First-principles data

Crystal & Space group & Functional & Result \\
\hline
Cu$_3$Th & Cmcm & DFT-r2SCAN & width of the hyperbolic range of photon energy 0.00 eV; chroma C* 8; lightness L* 82; redness a* 0.00; yellowness b* 8; least plasma energy over polarisations 3.97 eV \\
Tb4Zn3Al & Im-3m & DFT-r2SCAN & width of the hyperbolic range of photon energy 0.00 eV; chroma C* 1; lightness L* 78; redness a* 0.00; yellowness b* 1; least plasma energy over polarisations 3.85 eV \\
Nb$_2$Si & I4/mcm & DFT-r2SCAN & width of the hyperbolic range of photon energy 0.00 eV; chroma C* 1; lightness L* 79; redness a* 1; yellowness b* 0.0; least plasma energy over polarisations 2.98 eV \\
Ba4Zn3Ga5 & P-6m2 & DFT-r2SCAN & width of the hyperbolic range of photon energy 0.00 eV; chroma C* 14; lightness L* 72; redness a* 11; yellowness b* 9; least plasma energy over polarisations 0.58 eV \\
BaGa$_6$Ir & P4/mmm & DFT-r2SCAN & width of the hyperbolic range of photon energy 0.00 eV; chroma C* 7; lightness L* 78.3; redness a* 5; yellowness b* 5; least plasma energy over polarisations 3.55 eV \\
Ti3Se2S4 & P3m1 & r2SCAN+D4 & width of the hyperbolic range of photon energy 0.00 eV; chroma C* 18; lightness L* 69; redness a* -1; yellowness b* 18; share of sunlight that a flat surface absorbs 60 % \\
Au$_7$Si$_4$Y$_3$ & C2/m & DFT-r2SCAN & width of the hyperbolic range of photon energy 0.00 eV; chroma C* 2.2; lightness L* 79; redness a* -1; yellowness b* 2; least plasma energy over polarisations 2.98 eV \\
Bi$_2$InSr & P4/mmm & DFT-r2SCAN & width of the hyperbolic range of photon energy 0.00 eV; chroma C* 2; lightness L* 88; redness a* 1; yellowness b* 2; least plasma energy over polarisations 4.20 eV \\
GeNi$_8$ & I4/mmm & r2SCAN+rVV10 & width of the hyperbolic range of photon energy 0.00 eV; chroma C* 4; lightness L* 85; redness a* -1; yellowness b* 4; least plasma energy over polarisations 5.37 eV \\
IrMn$_5$ & Cmmm & DFT-r2SCAN & width of the hyperbolic range of photon energy 0.00 eV; chroma C* 1; lightness L* 79; redness a* -1; yellowness b* 1; least plasma energy over polarisations 2.36 eV \\
Hg$_5$Nd$_2$ & Ibam & DFT-r2SCAN & width of the hyperbolic range of photon energy 0.00 eV; chroma C* 4; lightness L* 80; redness a* 4; yellowness b* -1; least plasma energy over polarisations 2.95 eV \\
Bi$_2$HgSn$_2$ & I4/mmm & r2SCAN+rVV10 & width of the hyperbolic range of photon energy 0.00 eV; chroma C* 4; lightness L* 76; redness a* -1; yellowness b* -3; least plasma energy over polarisations 3.18 eV \\